{"formula": "Al₄Se₃O₂", "sg": "C2/m", "xc": "r2SCAN", "volume [Å3/atom]": 16}